{"formula": "tetragonal TiTa2Mo", "sg": "P4/mmm", "xc": "WC", "remark": "doubtful: it includes the strain energy of another functional's geometry", "ΔE relative to Immm [meV atom⁻¹]": 11.06}